[WC] hexagonal MgGa2P2 in P63/mmc, Mg-site Y (YMg), 25% Y: density of states N(E) averaged over approximately EF ± 0.4 eV = 0.156 states/eV per atom
[PBEsol] wurtzite ZnSe, neutral missing Zn atom (VZn), 36-atom cell: average nearest-neighbor outward relaxation at the defect site = -0.149 Å, greatest distance moved by any host atom = 0.173 Å
[PBE+D3(BJ)] monoclinic TaSnS2Se2 in Pm, S-site P (PS) (next to 2 Sn and 1 Ta), 1 in 8: lattice parameter along the a axis = 5.819 Å, b lattice parameter = 3.574 Å, c lattice constant = 6.610 Å, ⟨dNN⟩ (dopant site, 3-fold coordination) = 2.565 Å, volume change per atom = -0.403 %
[GFN1-xTB (tight binding)] orthorhombic Si3CGe2 in Imm2, Ge-site P (PGe), 10% P: density of states N(E) averaged over approximately EF ± 0.4 eV = 0.102 states/eV per atom
[PBE] rhombohedral GaF3: calculated widest band gap in the vicinity of the Fermi level = 4.690 eV, calculated occupied-unoccupied gap = 4.690 eV; vs observed: band gap = 9.6 eV (rhombohedral)
[PET-OMat-S (machine-learned potential)] MoWN2 in P3m1, Cr substituting for W (site 1 of 2), 1 in 8: substitution energy E_sub = -0.41 eV
[LDA (VWN)] rhombohedral Li5Sn2 in R-3m, (0001)-oriented surface, 13.2 Å film (remark: doubtful: it includes the strain energy of another functional's geometry): surface formation energy = 0.89 J m⁻²
[HSE06@PBE] CuPt-ordered In0.5Al0.5P in R3m, (11-20)-oriented surface, 6.1 Å film: EA = 4.58 eV
[rev-vdW-DF2] SnGeS2Se2 in Pm, sheet, 2 layers: calculated electronic band gap = 0.17 eV
[MACE-MPA-0 (machine-learned potential)] trigonal Sn2SiGe3 in P3m1, (11-20)-oriented surface, 6.3 Å film, hydrogen-capped: γ (relative to bulk and molecular H2) = 0.264 J m⁻²
[PET-MAD-S 1.6 (machine-learned potential)] rhombohedral ordered Sn0.25Si0.25Ge0.5 in R3m, (11-20)-oriented surface, 8.3 Å film, hydrogen-capped: γ (relative to bulk and molecular H2) = 0.330 J m⁻²
[PBE] LuF3 in P-3m1: lattice parameter along the a axis = 3.873 Å
[PET-OMat-S (machine-learned potential)] rhombohedral ordered In0.6Ga0.4As0.2Sb0.8 in R3m: formation energy per atom = -0.13 eV/atom
[PBEsol] orthorhombic Ni2GaAs in Pmn21, (100)-oriented surface, 5.2 Å film: density of states N(E) averaged over approximately EF ± 0.2 eV = 0.688 states/eV per atom
[LDA] trigonal ordered W0.25Mo0.75Se0.25Te1.75 in P3m1: calculated widest band gap in the vicinity of the Fermi level = 0.252 eV, calculated occupied-unoccupied gap = 0.252 eV
[PBE+D4] monoclinic CaMgH4 in P21/m, (100)-oriented surface, 5.8 Å film: ionization potential (IP) = 5.69 eV